Relaxed structures from a DFT study of Mo(CH3C(O)CHC(CH2)O)(acac) adsorbed on Mo(111)

They can include metastable forms and reference structures, such as a clean host or a free molecule. Learned potentials proposed many of the starting structures, and made any amorphous part.

A slab (C10H13Mo109O4), relaxed in rev-vdW-DF2 with the first 54 atoms held:
136
Lattice="13.3588 0 0 -6.6794 11.5691 0 0 0 27.5" pbc="T T F"
Mo 0 2.571 6
Mo 4.453 2.571 6
Mo 8.906 2.571 6
Mo -2.226 6.427 6
Mo 2.227 6.427 6
Mo 6.679 6.427 6
Mo -4.453 10.284 6
Mo 0 10.284 6
Mo 4.453 10.284 6
Mo 2.227 1.286 6.909
Mo 6.679 1.286 6.909
Mo 11.132 1.286 6.909
Mo 0 5.142 6.909
Mo 4.453 5.142 6.909
Mo 8.906 5.142 6.909
Mo -2.226 8.998 6.909
Mo 2.226 8.998 6.909
Mo 6.679 8.998 6.909
Mo 0 0 7.818
Mo 4.453 0 7.818
Mo 8.906 0 7.818
Mo -2.227 3.856 7.818
Mo 2.226 3.856 7.818
Mo 6.679 3.856 7.818
Mo -4.453 7.713 7.818
Mo 0 7.713 7.818
Mo 4.453 7.713 7.818
Mo 0 2.571 8.727
Mo 4.453 2.571 8.727
Mo 8.906 2.571 8.727
Mo -2.226 6.427 8.727
Mo 2.227 6.427 8.727
Mo 6.679 6.427 8.727
Mo -4.453 10.284 8.727
Mo 0 10.284 8.727
Mo 4.453 10.284 8.727
Mo 2.227 1.286 9.636
Mo 6.679 1.286 9.636
Mo 11.132 1.286 9.636
Mo 0 5.142 9.636
Mo 4.453 5.142 9.636
Mo 8.906 5.142 9.636
Mo -2.226 8.998 9.636
Mo 2.226 8.998 9.636
Mo 6.679 8.998 9.636
Mo 0 0 10.545
Mo 4.453 0 10.545
Mo 8.906 0 10.545
Mo -2.227 3.856 10.545
Mo 2.226 3.856 10.545
Mo 6.679 3.856 10.545
Mo -4.453 7.713 10.545
Mo 0 7.713 10.545
Mo 4.453 7.713 10.545
Mo 2.23 6.426 11.434
Mo 0 2.574 11.467
Mo 4.462 2.573 11.472
Mo 8.905 2.57 11.463
Mo -2.221 6.426 11.453
Mo 6.671 6.42 11.471
Mo -4.459 10.293 11.473
Mo 0.006 10.287 11.469
Mo 4.443 10.282 11.469
Mo 2.225 1.277 12.394
Mo 6.682 1.286 12.398
Mo 11.135 1.288 12.41
Mo 0.009 5.144 12.373
Mo 4.452 5.142 12.363
Mo 8.906 5.141 12.388
Mo -2.239 9.011 12.395
Mo 2.224 8.993 12.387
Mo 6.682 9.003 12.399
Mo 8.904 7.705 13.248
Mo 13.331 0.006 13.304
Mo -2.221 3.857 13.274
Mo 2.256 3.868 13.268
Mo 6.671 3.866 13.314
Mo 0.013 7.724 13.265
Mo 4.45 7.691 13.294
Mo -2.209 11.567 13.299
Mo 2.235 11.561 13.311
Mo -2.205 6.447 14.145
Mo 0.006 2.587 14.247
Mo 4.432 2.578 14.221
Mo 8.946 2.574 14.243
Mo 2.226 6.433 14.165
Mo 6.663 6.455 14.218
Mo -0.003 10.248 14.258
Mo 4.448 10.243 14.261
Mo -4.46 10.264 14.267
Mo 2.22 1.263 15.002
Mo 6.697 1.302 15.02
Mo 11.14 1.313 15.041
Mo -0.031 5.144 15.004
Mo 8.919 5.127 15.011
Mo -2.251 8.976 15.037
Mo 6.692 8.989 15.023
Mo 2.192 9.005 15.072
Mo 4.511 5.123 15.159
Mo 4.452 0.003 15.73
Mo 6.662 11.567 15.743
Mo 8.896 0.005 15.758
Mo 6.745 3.803 15.796
Mo 8.915 7.664 15.777
Mo 2.161 3.843 15.893
Mo -2.201 4.018 15.859
Mo 0.055 7.671 15.97
Mo 4.382 7.739 15.962
Mo 2.243 6.394 16.678
C 4.908 4.801 17.398
O -1.997 5.367 17.439
C 3.71 3.98 17.627
C 5.001 6.243 17.661
C -2.439 6.576 17.669
H 5.824 4.273 17.778
O 2.498 4.584 17.838
C -3.85 6.777 17.801
H 4.739 2.112 17.947
O 0.514 6.693 17.912
O 3.882 7.002 17.892
C -1.585 7.75 17.855
H 8.981 5.851 18.043
H 7.105 6.252 18.017
H -2.146 8.655 18.107
C -0.209 7.792 18.197
H 2.987 2.056 18.306
H 6.324 7.819 18.335
C 3.891 2.678 18.368
C 6.206 6.729 18.416
H -4.16 7.637 18.417
H 1.471 8.992 18.784
H -0.098 9.848 18.831
C 0.403 8.887 19.019
H 4.103 2.886 19.435
H 6.098 6.462 19.485
H 0.303 8.646 20.092

A slab (C10H13Mo109O4), relaxed in rev-vdW-DF2 with the first 54 atoms held:
136
Lattice="13.3588 0 0 -6.6794 11.5691 0 0 0 27.5" pbc="T T F"
Mo 0 2.571 6
Mo 4.453 2.571 6
Mo 8.906 2.571 6
Mo -2.226 6.427 6
Mo 2.227 6.427 6
Mo 6.679 6.427 6
Mo -4.453 10.284 6
Mo 0 10.284 6
Mo 4.453 10.284 6
Mo 2.227 1.286 6.909
Mo 6.679 1.286 6.909
Mo 11.132 1.286 6.909
Mo 0 5.142 6.909
Mo 4.453 5.142 6.909
Mo 8.906 5.142 6.909
Mo -2.226 8.998 6.909
Mo 2.226 8.998 6.909
Mo 6.679 8.998 6.909
Mo 0 0 7.818
Mo 4.453 0 7.818
Mo 8.906 0 7.818
Mo -2.227 3.856 7.818
Mo 2.226 3.856 7.818
Mo 6.679 3.856 7.818
Mo -4.453 7.713 7.818
Mo 0 7.713 7.818
Mo 4.453 7.713 7.818
Mo 0 2.571 8.727
Mo 4.453 2.571 8.727
Mo 8.906 2.571 8.727
Mo -2.226 6.427 8.727
Mo 2.227 6.427 8.727
Mo 6.679 6.427 8.727
Mo -4.453 10.284 8.727
Mo 0 10.284 8.727
Mo 4.453 10.284 8.727
Mo 2.227 1.286 9.636
Mo 6.679 1.286 9.636
Mo 11.132 1.286 9.636
Mo 0 5.142 9.636
Mo 4.453 5.142 9.636
Mo 8.906 5.142 9.636
Mo -2.226 8.998 9.636
Mo 2.226 8.998 9.636
Mo 6.679 8.998 9.636
Mo 0 0 10.545
Mo 4.453 0 10.545
Mo 8.906 0 10.545
Mo -2.227 3.856 10.545
Mo 2.226 3.856 10.545
Mo 6.679 3.856 10.545
Mo -4.453 7.713 10.545
Mo 0 7.713 10.545
Mo 4.453 7.713 10.545
Mo 2.228 6.432 11.441
Mo -0.011 2.575 11.47
Mo 4.454 2.58 11.459
Mo 8.908 2.573 11.462
Mo -2.213 6.428 11.476
Mo 6.681 6.431 11.469
Mo -4.459 10.28 11.473
Mo 0.005 10.27 11.46
Mo 4.447 10.281 11.468
Mo 2.226 1.276 12.38
Mo 6.673 1.287 12.381
Mo 11.122 1.286 12.401
Mo 0.009 5.147 12.37
Mo 4.463 5.141 12.386
Mo 8.915 5.145 12.391
Mo -2.238 8.997 12.385
Mo 2.231 8.987 12.371
Mo 6.688 9.009 12.392
Mo -2.231 11.566 13.248
Mo 13.339 0.016 13.302
Mo -2.206 3.863 13.308
Mo 2.211 3.852 13.266
Mo 6.684 3.853 13.287
Mo -4.427 7.714 13.307
Mo 0.013 7.691 13.322
Mo 4.441 7.72 13.308
Mo 2.218 11.561 13.289
Mo -0.024 10.27 14.132
Mo 0.018 2.585 14.234
Mo 4.421 2.581 14.241
Mo 8.915 2.554 14.245
Mo 2.235 6.378 14.197
Mo 4.439 10.29 14.247
Mo 6.689 6.448 14.256
Mo -2.189 6.462 14.259
Mo -4.426 10.281 14.282
Mo 2.224 1.281 15.013
Mo 6.655 1.293 15.014
Mo 11.102 1.294 15.044
Mo 4.496 5.131 15.031
Mo 8.922 5.134 15.007
Mo 6.696 9.036 15.011
Mo -2.206 9 15.126
Mo 2.227 9.04 15.088
Mo -0.009 5.09 15.162
Mo 13.328 0.013 15.741
Mo 6.701 3.881 15.745
Mo 8.858 7.675 15.748
Mo 4.426 0.117 15.797
Mo 11.102 3.853 15.78
Mo 4.546 7.663 15.812
Mo 2.094 11.533 15.838
Mo 2.272 3.763 15.914
Mo 0.071 7.742 15.92
Mo 2.279 6.447 16.69
O -1.106 9.075 17.068
O 1.65 8.511 17.16
C -0.391 5.139 17.478
C 1.841 9.863 17.498
C -0.726 10.291 17.527
O 0.31 6.354 17.626
C 0.663 10.68 17.665
C 0.371 3.932 17.791
O 2.651 4.737 17.828
H -0.241 3.034 17.938
H -2.311 6.087 17.855
C -1.787 11.141 17.942
C 1.718 3.765 18.116
H 3.905 9.559 18.063
H -2.333 4.319 18.167
C -1.715 5.243 18.229
H -2.715 10.639 18.24
H 0.799 11.542 18.327
C 2.999 10.053 18.449
H 5.156 0.467 18.515
H 3.243 2.323 18.597
H 3.24 11.121 18.579
H 1.572 1.756 18.875
C 2.243 2.624 18.94
H -1.514 5.394 19.306
H 2.752 9.63 19.44
H 2.321 2.932 19.997

A slab (C10H13Mo109O4), relaxed in rev-vdW-DF2 with the first 54 atoms held:
136
Lattice="13.3588 0 0 -6.6794 11.5691 0 0 0 27.5" pbc="T T F"
Mo 0 2.571 6
Mo 4.453 2.571 6
Mo 8.906 2.571 6
Mo -2.226 6.427 6
Mo 2.227 6.427 6
Mo 6.679 6.427 6
Mo -4.453 10.284 6
Mo 0 10.284 6
Mo 4.453 10.284 6
Mo 2.227 1.286 6.909
Mo 6.679 1.286 6.909
Mo 11.132 1.286 6.909
Mo 0 5.142 6.909
Mo 4.453 5.142 6.909
Mo 8.906 5.142 6.909
Mo -2.226 8.998 6.909
Mo 2.226 8.998 6.909
Mo 6.679 8.998 6.909
Mo 0 0 7.818
Mo 4.453 0 7.818
Mo 8.906 0 7.818
Mo -2.227 3.856 7.818
Mo 2.226 3.856 7.818
Mo 6.679 3.856 7.818
Mo -4.453 7.713 7.818
Mo 0 7.713 7.818
Mo 4.453 7.713 7.818
Mo 0 2.571 8.727
Mo 4.453 2.571 8.727
Mo 8.906 2.571 8.727
Mo -2.226 6.427 8.727
Mo 2.227 6.427 8.727
Mo 6.679 6.427 8.727
Mo -4.453 10.284 8.727
Mo 0 10.284 8.727
Mo 4.453 10.284 8.727
Mo 2.227 1.286 9.636
Mo 6.679 1.286 9.636
Mo 11.132 1.286 9.636
Mo 0 5.142 9.636
Mo 4.453 5.142 9.636
Mo 8.906 5.142 9.636
Mo -2.226 8.998 9.636
Mo 2.226 8.998 9.636
Mo 6.679 8.998 9.636
Mo 0 0 10.545
Mo 4.453 0 10.545
Mo 8.906 0 10.545
Mo -2.227 3.856 10.545
Mo 2.226 3.856 10.545
Mo 6.679 3.856 10.545
Mo -4.453 7.713 10.545
Mo 0 7.713 10.545
Mo 4.453 7.713 10.545
Mo 2.23 6.428 11.437
Mo -0.002 2.576 11.474
Mo 4.457 2.576 11.472
Mo 8.905 2.568 11.459
Mo -2.216 6.422 11.458
Mo 6.672 6.421 11.473
Mo -4.457 10.293 11.472
Mo 0.004 10.287 11.462
Mo 4.446 10.277 11.466
Mo 2.22 1.284 12.396
Mo 6.678 1.286 12.387
Mo 11.14 1.285 12.4
Mo 0.018 5.143 12.387
Mo 4.45 5.143 12.365
Mo 8.905 5.134 12.393
Mo -2.235 9.011 12.392
Mo 2.226 8.988 12.383
Mo 6.684 8.998 12.402
Mo 4.467 0.001 13.296
Mo 13.339 0.006 13.302
Mo -2.219 3.85 13.286
Mo 2.234 3.88 13.276
Mo 6.671 3.86 13.309
Mo 0.02 7.722 13.274
Mo 4.447 7.687 13.299
Mo 8.91 7.701 13.265
Mo 2.23 11.551 13.302
Mo -2.193 6.447 14.129
Mo 4.423 2.58 14.219
Mo 8.928 2.564 14.237
Mo 2.208 6.419 14.193
Mo 6.674 6.448 14.23
Mo -0.007 10.258 14.242
Mo 0.014 2.612 14.278
Mo 4.456 10.248 14.254
Mo -4.47 10.267 14.262
Mo 2.222 1.279 15.004
Mo 6.688 1.289 15.015
Mo 11.13 1.275 15.022
Mo 8.908 5.124 15.026
Mo -2.243 8.99 15.02
Mo 6.7 8.992 15.028
Mo 4.517 5.119 15.148
Mo -0.077 5.176 15.106
Mo 2.213 9.012 15.071
Mo 4.448 0.007 15.731
Mo 6.668 11.564 15.743
Mo 8.896 0.005 15.758
Mo 6.729 3.77 15.793
Mo 11.1 3.873 15.791
Mo -4.394 7.661 15.763
Mo 2.225 3.855 15.927
Mo 4.381 7.761 15.923
Mo 0.1 7.745 15.981
Mo 2.299 6.426 16.698
O -1.52 5.42 17.119
C 4.837 4.614 17.444
C -2.189 6.491 17.509
C -3.623 6.427 17.596
C 3.566 3.869 17.661
H 9.368 5.396 17.712
H 5.717 3.989 17.751
C 5.063 5.996 17.75
C -1.536 7.748 17.84
O 2.417 4.63 17.864
O 4.076 6.9 17.886
H 7.184 5.752 18.023
O 0.678 6.963 17.978
H 6.636 7.451 18.061
H -2.226 8.557 18.095
H 4.45 1.98 18.194
C -0.184 7.965 18.21
C 6.374 6.42 18.345
H -4.071 7.102 18.344
H 2.705 2.098 18.552
C 3.653 2.653 18.553
H 1.315 9.39 18.762
H -0.353 10.033 18.785
C 0.269 9.153 19.003
H 6.282 6.37 19.446
H 3.888 2.949 19.594
H 0.2 8.933 20.082

A slab (C10H13Mo109O4), relaxed in rev-vdW-DF2 with the first 54 atoms held:
136
Lattice="13.3588 0 0 -6.6794 11.5691 0 0 0 27.5" pbc="T T F"
Mo 0 2.571 6
Mo 4.453 2.571 6
Mo 8.906 2.571 6
Mo -2.226 6.427 6
Mo 2.227 6.427 6
Mo 6.679 6.427 6
Mo -4.453 10.284 6
Mo 0 10.284 6
Mo 4.453 10.284 6
Mo 2.227 1.286 6.909
Mo 6.679 1.286 6.909
Mo 11.132 1.286 6.909
Mo 0 5.142 6.909
Mo 4.453 5.142 6.909
Mo 8.906 5.142 6.909
Mo -2.226 8.998 6.909
Mo 2.226 8.998 6.909
Mo 6.679 8.998 6.909
Mo 0 0 7.818
Mo 4.453 0 7.818
Mo 8.906 0 7.818
Mo -2.227 3.856 7.818
Mo 2.226 3.856 7.818
Mo 6.679 3.856 7.818
Mo -4.453 7.713 7.818
Mo 0 7.713 7.818
Mo 4.453 7.713 7.818
Mo 0 2.571 8.727
Mo 4.453 2.571 8.727
Mo 8.906 2.571 8.727
Mo -2.226 6.427 8.727
Mo 2.227 6.427 8.727
Mo 6.679 6.427 8.727
Mo -4.453 10.284 8.727
Mo 0 10.284 8.727
Mo 4.453 10.284 8.727
Mo 2.227 1.286 9.636
Mo 6.679 1.286 9.636
Mo 11.132 1.286 9.636
Mo 0 5.142 9.636
Mo 4.453 5.142 9.636
Mo 8.906 5.142 9.636
Mo -2.226 8.998 9.636
Mo 2.226 8.998 9.636
Mo 6.679 8.998 9.636
Mo 0 0 10.545
Mo 4.453 0 10.545
Mo 8.906 0 10.545
Mo -2.227 3.856 10.545
Mo 2.226 3.856 10.545
Mo 6.679 3.856 10.545
Mo -4.453 7.713 10.545
Mo 0 7.713 10.545
Mo 4.453 7.713 10.545
Mo 0.009 2.56 11.471
Mo 4.445 2.578 11.467
Mo 8.907 2.568 11.468
Mo -2.226 6.432 11.464
Mo 2.221 6.425 11.457
Mo 6.673 6.427 11.463
Mo -4.456 10.287 11.452
Mo -0.003 10.279 11.468
Mo 4.468 10.29 11.467
Mo 2.233 1.266 12.388
Mo 6.685 1.288 12.386
Mo 11.136 1.281 12.39
Mo 0.002 5.138 12.391
Mo 4.442 5.147 12.389
Mo 8.901 5.133 12.381
Mo -2.228 8.997 12.418
Mo 2.233 8.997 12.384
Mo 6.691 9 12.384
Mo 4.444 0.013 13.28
Mo 2.23 3.846 13.298
Mo -2.223 3.862 13.289
Mo 6.665 3.86 13.29
Mo -0.003 7.716 13.287
Mo 4.462 7.721 13.25
Mo 8.883 7.709 13.266
Mo -6.642 11.551 13.323
Mo 2.223 11.559 13.29
Mo -0.003 2.543 14.245
Mo 4.462 2.535 14.224
Mo 6.676 6.434 14.206
Mo 4.467 10.276 14.23
Mo 8.93 2.563 14.291
Mo -2.267 6.434 14.25
Mo 2.246 6.438 14.25
Mo -4.407 10.27 14.271
Mo -0.032 10.311 14.267
Mo 6.689 1.296 15.018
Mo 11.15 1.27 15.02
Mo 0.002 5.14 14.999
Mo 8.887 5.126 15.009
Mo 4.43 5.165 15.033
Mo -2.2 8.974 15.048
Mo 2.244 8.987 15.009
Mo 2.27 1.341 15.147
Mo 6.652 8.95 15.113
Mo -2.212 3.865 15.727
Mo 6.665 3.859 15.725
Mo 0.01 7.697 15.734
Mo 2.235 11.559 15.726
Mo 13.312 0.013 15.849
Mo 2.22 3.855 15.771
Mo 4.583 0.026 15.92
Mo 8.921 7.563 15.892
Mo 4.388 7.746 15.871
Mo -4.535 10.298 16.833
O 1.447 0.641 17.337
O 6.782 9.839 17.272
C 2.202 1.854 17.418
C 6.199 8.612 17.544
C 3.6 1.665 17.809
C 7.084 7.501 17.815
O -4.076 8.517 17.835
O -2.781 10.831 17.842
H 0.448 3.063 17.88
C 4.808 8.557 17.9
H 4.126 2.607 18
H 6.558 6.561 17.996
H 4.315 9.526 18.015
C 4.33 0.529 18.14
C 8.448 7.475 18.12
C 1.447 2.851 18.291
H 1.998 3.805 18.403
H -3.262 6.19 18.626
H 4.527 7.802 18.645
H -0.367 11.396 18.607
H 6.046 1.565 18.929
H 8.484 5.467 18.898
C 5.585 0.569 18.966
C 9.07 6.394 18.958
H 1.328 2.431 19.308
H 5.342 0.328 20.016
H 9.107 6.723 20.012

A slab (C10H13Mo109O4), relaxed in rev-vdW-DF2 with the first 54 atoms held:
136
Lattice="13.3588 0 0 -6.6794 11.5691 0 0 0 27.5" pbc="T T F"
Mo 0 2.571 6
Mo 4.453 2.571 6
Mo 8.906 2.571 6
Mo -2.226 6.427 6
Mo 2.227 6.427 6
Mo 6.679 6.427 6
Mo -4.453 10.284 6
Mo 0 10.284 6
Mo 4.453 10.284 6
Mo 2.227 1.286 6.909
Mo 6.679 1.286 6.909
Mo 11.132 1.286 6.909
Mo 0 5.142 6.909
Mo 4.453 5.142 6.909
Mo 8.906 5.142 6.909
Mo -2.226 8.998 6.909
Mo 2.226 8.998 6.909
Mo 6.679 8.998 6.909
Mo 0 0 7.818
Mo 4.453 0 7.818
Mo 8.906 0 7.818
Mo -2.227 3.856 7.818
Mo 2.226 3.856 7.818
Mo 6.679 3.856 7.818
Mo -4.453 7.713 7.818
Mo 0 7.713 7.818
Mo 4.453 7.713 7.818
Mo 0 2.571 8.727
Mo 4.453 2.571 8.727
Mo 8.906 2.571 8.727
Mo -2.226 6.427 8.727
Mo 2.227 6.427 8.727
Mo 6.679 6.427 8.727
Mo -4.453 10.284 8.727
Mo 0 10.284 8.727
Mo 4.453 10.284 8.727
Mo 2.227 1.286 9.636
Mo 6.679 1.286 9.636
Mo 11.132 1.286 9.636
Mo 0 5.142 9.636
Mo 4.453 5.142 9.636
Mo 8.906 5.142 9.636
Mo -2.226 8.998 9.636
Mo 2.226 8.998 9.636
Mo 6.679 8.998 9.636
Mo 0 0 10.545
Mo 4.453 0 10.545
Mo 8.906 0 10.545
Mo -2.227 3.856 10.545
Mo 2.226 3.856 10.545
Mo 6.679 3.856 10.545
Mo -4.453 7.713 10.545
Mo 0 7.713 10.545
Mo 4.453 7.713 10.545
Mo 2.22 6.427 11.438
Mo 0.006 2.584 11.466
Mo 4.457 2.58 11.47
Mo 8.906 2.572 11.454
Mo -2.229 6.426 11.473
Mo 6.678 6.42 11.465
Mo -4.455 10.282 11.475
Mo 0.006 10.279 11.469
Mo 4.445 10.277 11.464
Mo 2.238 1.284 12.399
Mo 6.676 1.282 12.387
Mo 11.144 1.282 12.392
Mo 4.444 5.139 12.359
Mo 8.909 5.146 12.388
Mo 0.009 5.154 12.388
Mo -2.232 9.002 12.369
Mo 2.221 8.989 12.388
Mo 6.687 9.002 12.382
Mo -0.008 0.016 13.29
Mo 8.906 0.002 13.29
Mo -2.218 3.859 13.298
Mo 2.251 3.874 13.293
Mo 6.667 3.859 13.304
Mo -4.443 7.703 13.302
Mo -0.04 7.726 13.296
Mo 4.445 7.682 13.269
Mo -2.204 11.551 13.27
Mo 0.038 2.601 14.248
Mo 4.435 2.555 14.218
Mo 8.93 2.569 14.224
Mo 2.217 6.441 14.178
Mo 6.648 6.432 14.19
Mo 4.453 10.237 14.242
Mo -4.422 10.309 14.218
Mo -0.016 10.26 14.218
Mo -2.203 6.454 14.256
Mo 2.26 1.263 15.024
Mo 6.681 1.289 15.011
Mo 11.141 1.279 15.006
Mo 8.894 5.128 15.02
Mo 2.187 9.025 15.036
Mo 6.691 9.007 14.982
Mo -0.021 5.144 15.055
Mo 4.505 5.101 15.149
Mo -2.319 9.009 15.149
Mo -0.014 0.023 15.723
Mo 8.916 0.021 15.742
Mo 11.136 3.847 15.75
Mo 6.761 3.83 15.791
Mo 8.788 7.659 15.783
Mo 4.551 0.064 15.889
Mo 2.152 3.905 15.933
Mo 4.433 7.741 15.924
Mo 0.081 7.675 16.002
Mo 2.281 6.433 16.703
C -3.484 9.05 17.297
C 5.028 4.948 17.39
C -2.159 9.588 17.534
H -4.287 9.775 17.475
C 5.105 6.409 17.63
C 3.871 4.106 17.657
H 5.964 4.443 17.755
H -3.64 8.079 17.834
C -1.135 8.591 17.772
O -1.985 10.901 17.756
H 4.983 2.267 17.896
O 2.633 4.63 17.87
O 3.939 7.112 17.874
H -1.541 7.581 17.922
H 7.221 6.489 18.021
O 0.845 7.471 18.003
C 0.25 8.685 18.058
H 0.582 10.8 18.074
H 3.228 2.103 18.192
H 2.082 9.782 18.211
C 4.095 2.768 18.314
C 6.285 6.901 18.434
H 6.344 7.998 18.418
C 1.022 9.882 18.498
H 4.262 2.927 19.396
H 6.193 6.568 19.487
H 0.971 9.971 19.598
